First-principles data

Q: What does PET-OMat-S (machine-learned potential) give for Sb replacing Sn in MoS8Sn3 (#166) (1 in 6)?
A: The substitution energy E_sub is 0.34 eV.

Q: What does DFT (LDA) give for a sheet of TaWS4 (Pm) (1 layer)?
A: The DOS within ~0.2 eV of EF is 0.432 states/eV per atom.